TiNiSb (space group F-43m)
functional: HSE06 hybrid DFT
mean density of states in a window of roughly ±0.2 eV centred on EF: 0.608 states/eV per atom
average band velocity magnitude at EF: 4.271 10⁵ m/s

RbCd4P2Bi (space group R-3m)
functional: r2SCAN+rVV10
mean density of states in a window of roughly ±0.2 eV centred on EF: 0.087 states/eV per atom

Sc2HfTe4 (space group Cmmm)
functional: DFT-LDA
mean density of states in a window of roughly ±0.2 eV centred on EF: 0.623 states/eV per atom

TiNb2Co (space group No. 44), at the lattice parameters of TiMo2Co
functional: HSE06 hybrid DFT
remark: doubtful: the cells may be in different spin or electronic states, so their differences needn't come from the stated change
mean density of states in a window of roughly ±0.2 eV centred on EF: 0.713 states/eV per atom

Sc4InC2S (space group No. 187)
functional: HISS
mean density of states in a window of roughly ±0.2 eV centred on EF: 0.099 states/eV per atom

Hf2Sn (space group No. 65), +1% equibiaxial strain in (100)
functional: DFT (PBEsol)
mean density of states in a window of roughly ±0.2 eV centred on EF: 0.675 states/eV per atom
strain energy Es: 1.829 meV/atom
direction-averaged in-plane stress σip (positive for tension): 1.320 GPa

HfTaN (space group No. 31), at the lattice parameters of HfZrN
functional: r2SCAN+SOC
mean density of states in a window of roughly ±0.2 eV centred on EF: 0.456 states/eV per atom

Nb7Cr (space group No. 65)
functional: MS1
mean density of states in a window of roughly ±0.2 eV centred on EF: 1.304 states/eV per atom